Simulation summary

| crystal | space group | theory | remark | magnetic moment [μ_B/atom] |
|---|---|---|---|---|
| VCr4Sb5 | P63/mmc, no. 194 | r2SCAN | - | 0.00 |
| YZn2MoO6 | P-1, no. 2 | r2SCAN | - | 0.00 |
| Li3AlF6 | Pm-3n | r2SCAN0 | - | 0.00 |
| LaCrMoN4 | Imm2, no. 44 | r2SCAN | - | 0.00 |
| BaBi3 | C2/m | r2SCAN+rVV10 | - | 0.00 |
| Bi2SnTe4 | R-3m, no. 166 | r2SCAN+rVV10 | - | 0.00 |
| CuIrO3 | Cmmm | r2SCAN | the magnetic order is undecided | 0.07 |
| Hf2SiN4 | Fddd, no. 70 | r2SCAN | - | 0.00 |
| NiCoSnS4 | Pnma, no. 62 | r2SCAN+rVV10 | - | 0.00 |
| WMoN4 | Pmmn, no. 59 | r2SCAN | - | 0.00 |
| Gd2VO5 | Pnma, no. 62 | r2SCAN+U | - | 0.00 |
| Al2Mo4O9 | P321, no. 150 | r2SCAN+U | - | 0.00 |
| Sr9La6Al6Tc4O35 | Immm, no. 71 | r2SCAN | - | 0.00 |
| Al6C3N2 | R-3m, no. 166 | r2SCAN | - | 0.00 |
| Co2SiO4 | I-42d, no. 122 | HSE06 | - | 0.00 |
| Mg2Ni5Mn4Al2Ge5O24 | P1, no. 1 | r2SCAN | - | 0.00 |
| FeTaO4 | P-1, no. 2 | r2SCAN+U+rVV10 | - | 0.00 |
| K3W2Br9 | P63/m, no. 176 | HSEsol | - | 0.00 |
| Sc3VC4 | Immm, no. 71 | r2SCAN | - | 0.00 |
| BaAu3GaS4 | P212121 | r2SCAN | - | 0.00 |
| Ca5Pm7Tl2Sn2N4 | P2/m, no. 10 | r2SCAN | 4f moments left out | 0.00 |
| Sr2Zn2SiN4 | P-1, no. 2 | r2SCAN | - | 0.00 |
| CoTa2O7 | C2/c, no. 15 | r2SCAN+U+rVV10 | - | 0.00 |
| Cd2Sc2O5 | P-3, no. 147 | r2SCAN | - | 0.00 |
| VPdAu | Ama2, no. 40 | r2SCAN | - | 0.00 |
| Hf3WN6 | R-3, no. 148 | r2SCAN | - | 0.00 |
| Ac2Ge3O9 | I23, no. 197 | r2SCAN | - | 0.00 |
| Hg3Bi2P4 | C2/m, no. 12 | r2SCAN+rVV10 | - | 0.00 |
| RuIrO5 | P4/nmm, no. 129 | r2SCAN+rVV10 | - | 0.00 |
| MnGeO4 | Pmma | r2SCAN | - | 0.00 |
| Li2Mn2GaTe5 | P21, no. 4 | r2SCAN | - | 0.90 |
| FeIr2 | P-3m1, no. 164 | r2SCAN | the magnetic order is undecided | 0.00 |